Calculated properties

crystal & symmetry & method & result \\
\hline
GeAsSe & Pnna & r²SCAN+rVV10 & valence band DOS mass 4.6 mₑ; valence-band effective DOS at 300 K 2.5e+20 per cm³; energy separation ΔE to the next valence band 0.00 eV \\
Ca₂BrCl₃ & C2/m, no. 12 & r²SCAN+rVV10 & valence band DOS mass 2.5 mₑ; valence-band effective DOS at 300 K 9.7e+19 per cm³; energy separation ΔE to the next valence band 0.16 eV \\
BaH₄S₃ & Pmc2₁, no. 26 & r²SCAN+rVV10 & valence band DOS mass 6.2 mₑ; valence-band effective DOS at 300 K 3.9e+20 per cm³; energy separation ΔE to the next valence band 0.00 eV \\
BiAsO₃ & P2₁/c, no. 14 & r²SCAN+rVV10 & valence band DOS mass 1.6 mₑ; valence-band effective DOS at 300 K 5e+19 per cm³; energy separation ΔE to the next valence band 0.16 eV \\
CuS₂Br & P2₁/c, no. 14 & r²SCAN+rVV10 & valence band DOS mass 3.0 mₑ; valence-band effective DOS at 300 K 1.3e+20 per cm³; energy separation ΔE to the next valence band 0.00 eV \\
Ga(PHS3)(SH) & P1 & r²SCAN+rVV10 & valence band DOS mass 5.1 mₑ; valence-band effective DOS at 300 K 2.9e+20 per cm³; energy separation ΔE to the next valence band 0.54 eV \\
TmO₂H₂Cl & Pnma, no. 62 & r²SCAN+rVV10 & valence band DOS mass 2.1 mₑ; valence-band effective DOS at 300 K 7.7e+19 per cm³; energy separation ΔE to the next valence band 0.00 eV \\
GaScBr₄ & C2/m, no. 12 & r²SCAN+rVV10 & valence band DOS mass 0.74 mₑ; valence-band effective DOS at 300 K 1.6e+19 per cm³; energy separation ΔE to the next valence band 1.49 eV \\
V₂MgBr₆ & C2/m, no. 12 & r²SCAN+U+rVV10 & valence band DOS mass 5.7 mₑ; valence-band effective DOS at 300 K 3.4e+20 per cm³; energy separation to the next valence band of the same spin 0.01 eV \\
SbH (antimony monohydride) & C2/m, no. 12 & r²SCAN+rVV10 & valence band DOS mass 1.9 mₑ; valence-band effective DOS at 300 K 6.5e+19 per cm³; energy separation ΔE to the next valence band 0.00 eV \\
ScCl5 & P2/m & r²SCAN+rVV10 & valence band DOS mass 23 mₑ; valence-band effective DOS at 300 K 2.7e+21 per cm³; energy separation ΔE to the next valence band 0.00 eV \\
Sn2O(C4O4)·H2O & C2/m & r²SCAN+rVV10 & valence band DOS mass 1.4 mₑ; valence-band effective DOS at 300 K 4.3e+19 per cm³; energy separation ΔE to the next valence band 0.42 eV \\
ErI₃ (erbium(III) iodide) & C2/m, no. 12 & r²SCAN+rVV10 & valence band DOS mass 2.1 mₑ; valence-band effective DOS at 300 K 7.7e+19 per cm³; energy separation ΔE to the next valence band 0.00 eV \\
NiSbO₂I & P2₁/m, no. 11 & r²SCAN+U+rVV10 & valence band DOS mass 2.8 mₑ; valence-band effective DOS at 300 K 1.2e+20 per cm³; energy separation to the next valence band of the same spin 0.24 eV \\
PdTeCl₂ & P1̄, no. 2 & r²SCAN+rVV10 & valence band DOS mass 3.9 mₑ; valence-band effective DOS at 300 K 1.9e+20 per cm³; energy separation ΔE to the next valence band 0.05 eV \\
C₈H₂₀I₄N₂Pb & P2₁/c, no. 14 & r²SCAN+rVV10 & valence band DOS mass 0.76 mₑ; valence-band effective DOS at 300 K 1.7e+19 per cm³; energy separation ΔE to the next valence band 0.49 eV \\